DFT results

compound, functional, remark, "σ(min. single-hop Ea) over void-adjacent sites (N2 migration, q = 0) [eV]"
interstitial molecular N2 in amorphous indium zinc oxide (In:Zn = 1:5), DFT-r2SCAN, a learned potential made the glass; not checked against measurements; a lower hop is often missed; one hop doesn't show how mobile it is, 0.43